DFT-r2SCAN run on cubic Hf3Te in Pm-3n finished: bulk modulus = 113 GPa